First-principles data

Compound, Functional, Remark, Bond dissociation energy at 0 K [eV]
Br atom loss from gaseous MoCl₃Br to form MoCl₃, CCSD(T)//ωB97X-D3(BJ), not checked against measurements; some of this molecule's thresholds have a large triples correction, 2.74
loss of CO from Ru(CO)₃ to give Ru(CO)₂ in the gas phase, B2GP-PLYP-D3(BJ)//ωB97X-D3(BJ), not checked against measurements, 1.74
H atom loss from gaseous OsH₄ to form OsH₃, B2GP-PLYP-D3(BJ)//ωB97X-D3(BJ), not checked against measurements, 2.91
Cl atom loss from gaseous SbClBr to form SbBr, ωB97M-V//ωB97X-D3(BJ), not checked against measurements, 3.19
H atom loss from gaseous SiH₂(NH₂) to form SiH(NH₂), ωB97M-V//ωB97X-D3(BJ), not checked against measurements, 2.05
the gas-phase dissociation ZrCp2Me → ZrCp2 + CH3, B2GP-PLYP-D3(BJ)//ωB97X-D3(BJ), not checked against measurements, 2.93
F atom loss from gaseous HfF₄ to form HfF₃, r2SCAN-D4//ωB97X-D3(BJ), not checked against measurements, 6.90
O atom loss from gaseous WOCl₃ to form WCl₃, CCSD(T)//ωB97X-D3(BJ), not checked against measurements; some of this molecule's thresholds have a large triples correction, 7.06
Cl atom loss from gaseous CCl₂I to form CClI, CCSD(T)//ωB97X-D3(BJ), not checked against measurements, 2.90
gas-phase dissociation MoCl(PMe3) → MoCl + PMe3, PBE0-D3(BJ)//ωB97X-D3(BJ), not checked against measurements, 1.75
Cl atom loss from gaseous LaCl₃ to form LaCl₂, B2GP-PLYP-D3(BJ)//ωB97X-D3(BJ), not checked against measurements, 5.23
the gas-phase dissociation TaCl3(NEtMe) → TaCl3 + NEtMe, PBE0-D3(BJ)//ωB97X-D3(BJ), not checked against measurements; a ground state's spin is unsure, 3.82
Cl atom loss from gaseous NbCl₃ to form NbCl₂, B2GP-PLYP-D3(BJ)//ωB97X-D3(BJ), not checked against measurements, 4.31
loss of CF₃ from In(CF₃)₂ to give In(CF₃) in the gas phase, r2SCAN-D4//ωB97X-D3(BJ), not checked against measurements, 0.91
Cl atom loss from gaseous RhCl₂Br to form RhClBr, B2GP-PLYP-D3(BJ)//ωB97X-D3(BJ), not checked against measurements; a ground state's spin is unsure, 2.38
Br atom loss from gaseous MnBr₂ to form MnBr, ωB97M-V//ωB97X-D3(BJ), not checked against measurements, 3.94